Task: estimate the anisotropic Eliashberg theory in r²SCAN result for VSi2 (F222) (spin-orbit: if heavy).
Answer: anisotropic Migdal–Eliashberg critical temperature Tc (r²SCAN, SOC-corrected where applicable) 0.2 K

Q: What does r2SCAN give for Al1 As1 Be1 Te1(21-30) (#186)?
A: The surface energy σ is 0.69 J m⁻².

Task: estimate the r2SCAN result for Ni3InGa2 intermetallic (#191).
Answer: D_calc 8.06 g cm⁻³, cohesive energy (E_coh) 4.02 eV per atom and total DOS at the Fermi energy 0.442 per eV per atom

Task: estimate the r2SCAN result for iron nickel hydride (Fe2NiH) (#107).
Answer: E_form -0.01 eV per atom